First-principles data

Crystal, Space group, System, Theory, Computed E_gap [eV], experiment
RbSc₃In₃(NO₂)F₂₀, "P1̄, #2", -, HSE06, 5.71, -
NiSn₂O₅, "P2₁/m, #11", -, r2SCAN+U+rVV10, 1.39, -
Si₂O₃F₂, "R3̄m, #166", -, HSE06, 7.74, -
Ca2Mn2As2PH, Cmcm, -, HSE06, 1.07, -
GeIrO₃, "Pm, #6", -, r2SCAN, 0.00, -
NaFeO₂, "R32, #155", -, HSE06, 3.94, -
Mo₅S₁₆, "P1, #1", -, HSE06, 1.95, -
HfW4O12, P-1, -, HSE06, 0.45, -
Ru₂VO₄F₂, "P2₁/c, #14", -, r2SCAN+U, 0.26, -
CdAl₂GeAs₄, "I4̄, #82", -, r2SCAN+rVV10, 0.73, -
Zn₂In₂S₅, "R3m, #160", -, HSE06, 0.81, "band gap = 2.65 eV (IIIa, 77 K, direct, E perpendicular to c, reflection)"
CaRuSb2Te6, Pmn21, -, r2SCAN, 0.00, -
W₃O₈I₂, "C2/c, #15", -, r2SCANh, 0.93, -
Zn₃Fe₂Al₄Te₁₂, "P1, #1", -, HSE06, 1.32, -
Ni3Fe3O8, R-3m, -, r2SCAN, 0.00, -
BaTi₂O₄, "Amm2, #38", -, r2SCAN+U, 0.26, -
C₂₁N, "P1̄, #2", -, HSE06, 0.34, -
TiMnAuP, P21/m, -, r2SCAN+rVV10, 0.00, -
SrLaAlTiO₆, "F4̄3m, #216", -, B3LYP, 4.73, -
CeCoB₄, "P4/mmm, #123", -, HSE06, 0.00, -
UNb₃, "P2₁/m, #11", spin-unpolarized, r2SCAN, 0.00, -
Fe₆In₇GaO₂₁, "Pm, #6", -, r2SCAN+U, 1.97, -
BaRu₂O₅, "R3m, #160", -, r2SCAN, 0.00, -
NaYbScS₃, "C2/m, #12", start: HSE06, GW (G₀W₀@HSE06), 0.37, -